Computed values

Crystal & Space group & Case & Theory & Result \\
\hline
Ba3HfZr2O9 & P-3m1 & +3.38% shear strain between [0001] and [11-20] & hybrid DFT (HSE06) & mean NN distance 2.251 Å; shortest center-to-vertex distance in the O coordination polyhedron 2.061 Å; maximum first-shell O–neighbour separation r_max 2.127 Å \\
orthorhombic ordered Ba0.25Ca0.75S & Cmmm, orthorhombic & under +1.5% shear between [001] and [100] & DFT (r2SCAN) & mean NN distance 2.877 Å; shortest center-to-vertex distance in the Ba coordination polyhedron 3.045 Å; maximum first-shell Ba–neighbour separation r_max 3.085 Å \\
RbCu2VS4 & Ama2 & +4.5% shear strain between [100] and [010] & hybrid DFT (HSE06) & mean NN distance 2.355 Å; shortest center-to-vertex distance in the Rb coordination polyhedron 3.452 Å \\
rhombohedral AlGa5InP7 & R3m, rhombohedral & keeping the InGa5AlAs7 lattice & DFT (r2SCAN) & mean NN distance 2.457 Å; avg. NN distance at the P site (4 neighbors) 2.483 Å \\
Cd2Be2S3Se & R3m & -1.5% uniaxial strain along [1-100], other dimensions held & DFT (r2SCAN) & mean NN distance 2.276 Å; shortest center-to-vertex distance in the Se coordination polyhedron 2.205 Å; maximum first-shell Se–neighbour separation r_max 2.310 Å \\
Sr6AlFeO2 & Fm-3m & -1.5% uniaxial strain along [111], other dimensions held & DFT-PBEsol & mean NN distance 2.732 Å; shortest center-to-vertex distance in the Sr coordination polyhedron 2.525 Å; maximum first-shell Sr–neighbour separation r_max 2.528 Å \\
Li2BaSbP & I4mm & on the lattice of Li2BaAsP & DFT (r2SCAN) & mean NN distance 2.694 Å; avg. NN distance at the Sb site (5 neighbors) 2.648 Å \\
BiAlO3 & R-3 & on the lattice of BiGaO3 & r2SCAN+D3(BJ) & mean NN distance 1.961 Å; avg. NN distance at the Al site (6 neighbors) 1.927 Å \\
monoclinic Sc6Sb2PS3 & C2/m, monoclinic & keeping the Sc6As2PS3 lattice & DFT (r2SCAN) & mean NN distance 2.601 Å; avg. NN distance at the Sb site (6 neighbors) 2.781 Å \\
YIn2ScO6 & P1 & on the lattice of La2YScO6 & DFT-PBEsol & mean NN distance 2.207 Å; avg. NN distance at the In site (6 neighbors) 2.331 Å \\
rhombohedral Ca4As2BrI & R-3m, rhombohedral & keeping the Sr4As2BrI lattice & DFT (r2SCAN) & mean NN distance 3.150 Å; mean radius of the first coordination shell around the calcium site 3.168 Å \\
trigonal PbSrTeO6 & P312, trigonal & under +4.5% shear between [0001] and [11-20] & DFT (r2SCAN) & mean NN distance 2.028 Å; shortest center-to-vertex distance in the Sr coordination polyhedron 2.510 Å; maximum first-shell Sr–neighbour separation r_max 2.638 Å \\
monoclinic WO3 & P21/c, monoclinic & [010] axis strained by +3%, remaining dimensions unchanged & DFT-PBEsol & mean NN distance 1.797 Å; shortest center-to-vertex distance in the W coordination polyhedron 1.787 Å; maximum first-shell W–neighbour separation r_max 2.102 Å \\
tetragonal PtRh2Ti3 & P4/mmm, tetragonal & keeping the Sc3Rh2Pt lattice & DFT (r2SCAN) & mean NN distance 2.792 Å; avg. NN distance at the Ti site (8 neighbors) 2.803 Å \\
hexagonal Al3Ni2 & P63/mmc, hexagonal & keeping the Ni2Si3 lattice & DFT (r2SCAN) & mean NN distance 2.297 Å; mean radius of the first coordination shell around the aluminum site 2.427 Å \\
cubic RuMoV2 & Fm-3m, cubic & keeping the Nb2MoRu lattice & DFT (r2SCAN) & mean NN distance 2.761 Å; avg. NN distance at the V site (8 neighbors) 2.761 Å \\